Simulation summary

MgHf6B8C3 (P-3m1) by r2SCAN+rVV10 => crystal density 10.46 g/cc, decomposition energy (negative if stable) 141 meV per atom, E_coh 7.26 eV atom⁻¹, electronic density of states at the Fermi level N(E_F) 0.08 per eV per atom
TiTa3C2 (P21/c), no spin by r²SCAN => crystal density 12.47 g/cc, E_coh 7.98 eV atom⁻¹, electronic density of states at the Fermi level N(E_F) 0.542 per eV per atom
MgPdP (F-43m) by r²SCAN => crystal density 5.31 g/cc, decomposition energy (negative if stable) 144 meV per atom, E_coh 3.63 eV atom⁻¹, electronic density of states at the Fermi level N(E_F) 0.51 per eV per atom
Ba2TiO4 (I4/mmm) by r²SCAN => crystal density 5.99 g/cc, decomposition energy (negative if stable) 17 meV per atom, E_coh 6.13 eV atom⁻¹; vs measured: Ba2TiO4 (P21/c): density 5.3 g/cm³ (pycnometric)
Ba3LaN2Br (R3m) by r2SCAN+rVV10 => crystal density 5.31 g/cc, decomposition energy (negative if stable) 105 meV per atom, E_coh 4.34 eV atom⁻¹, electronic density of states at the Fermi level N(E_F) 0.41 per eV per atom
Ca2PbTiO6 (P2_1/c) by r²SCAN => crystal density 5.80 g/cc, decomposition energy (negative if stable) 34 meV per atom, E_coh 5.54 eV atom⁻¹
Hf4Ta2AlC5 (P-3m1) by r²SCAN => crystal density 12.08 g/cc, decomposition energy (negative if stable) 46 meV per atom, E_coh 7.80 eV atom⁻¹, electronic density of states at the Fermi level N(E_F) 0.24 per eV per atom
Al5WO9 (P-3) by r²SCAN => crystal density 5.77 g/cc, decomposition energy (negative if stable) 61 meV per atom, E_coh 6.45 eV atom⁻¹
RuPtBe2 (Fm-3m) by r²SCAN => crystal density 11.96 g/cc, decomposition energy (negative if stable) 64 meV per atom, E_coh 5.42 eV atom⁻¹, electronic density of states at the Fermi level N(E_F) 0.65 per eV per atom
Mn4Fe10AlB4 (P-4m2) by r²SCAN => crystal density 7.24 g/cc, decomposition energy (negative if stable) 66 meV per atom, E_coh 4.80 eV atom⁻¹, electronic density of states at the Fermi level N(E_F) 0.53 per eV per atom
Hf5ZrTi3 (P6_3/mcm) by r²SCAN => crystal density 10.02 g/cc, decomposition energy (negative if stable) 38 meV per atom, E_coh 5.70 eV atom⁻¹, electronic density of states at the Fermi level N(E_F) 0.75 per eV per atom
corundum (Al2O3) by r²SCAN => crystal density 3.99 g/cc, decomposition energy (negative if stable) -313 meV per atom, E_coh 6.45 eV atom⁻¹; vs measured: density 3.98 g/cm³ (ceramic, sintered), cohesive energy 3052 kJ/mol (α, 0 K, from formation enthalpies)